Calculated properties

We ran HISS + transition-state theory with a kT/h prefactor on a Si dangling bond (backed by three Si, a model of the Pb1 centre) near the interface of SiO2/Si(001) (model 3) (1.0 Å into the Si from interface 1, total charge 0, reaction: Si-H → H in one of that atom's back bonds) (remark: one path at one site in one model; the same calculation in HSE06 missed its lab check) and found that its log10(k_f/s⁻¹) with zero-point energy correction at 125 °C is -13.4 and its log10(k_f/s⁻¹) with zero-point energy correction at 400 °C is -2.4.